Compound, Symmetry, System, Theory, Remark, Calculated band gap [eV]
ordered AlP0.5As0.5, R3m, -, B3LYP, -, 2.70
BaFe2S4, I4/m, "-1.5% uniaxial strain along [001], other dimensions held", LDA, -, 0.00
WTiO4, Cmmm, +4.5% uniaxial strain along [100], r²SCAN, -, 0.00
MoN6W5, P-6m2, under biaxial strain of +1.5% in the (0001) plane, GGA-PBEsol, -, 0.00
PbSeSnTe, P4/mmm, "biaxially strained by -3% in the (001) plane, cell otherwise fixed", GGA-PBE, -, 0.00
C14 Laves phase Fe2Ti, P6_3/mmc, under biaxial strain of -1.5% in the (0001) plane, LAK, doubtful, 0.00
CdO6Sn5, Pm, 2.5 GPa, PBE+D3, -, 0.00
In3Ga3PAs5, Pmm2, -0.75% uniaxial strain along [001], PBEsol0, -, 1.55
O3Sn2Zn, C2/m, -, HSE06@PBE, -, 1.96
Ge5Si, P-3m1, under biaxial strain of -1% in the (0001) plane, GGA-PBEsol, -, 0.00
ordered Sn1.5Ge0.5SiN4, Pm, under biaxial strain of +1.5% in the (001) plane, GLLB-SC, -, 2.79
BaCaF2Cl2, P4mm, -1.6% uniaxial strain along [001], HSE06@PBE, -, 6.55